Calculated properties

When the band of the Hf-O stretch of OH bonded to Hf (mixed with the bend of OH bonded to Hf; the 3rd highest in wavenumber of 3 such; 2 modes per cell) at the reacting site before the step Hf-O-H* + SiCl4 → Hf-O-SiCl3* + HCl (earlier: HfCl4 binds at O-H and loses Cl as HCl, then H2O replaces the grafted group's Cl with OH, releasing HCl (three times)) on α-cristobalite SiO2(101) with 4.9 single silanols per nm² (1.6 nm² cell) is calculated with r2SCAN+rVV10 (remark: not checked against measurements), the infrared intensity (per cell, field normal to the surface) is 14 km/mol.